Simulation summary

r2SCAN+rVV10 gives perovskite-phase SrTiO3 with 1 scandium and 1 tantalum co-substituted for titanium in every 8 formula units (lowest-energy configuration found, zero stress, space group P1, pseudocubic axes with a ≤ b ≤ c) (remark: this method missed its lab check; functionals give different space groups; the cell is polar, so this may be a frozen ferroelectric's response; omits the quantum motion that keeps real SrTiO3 non-polar) a c-axis soft-mode frequency of 132 cm-1 and a soft-mode share of the c-axis lattice permittivity of 0.16.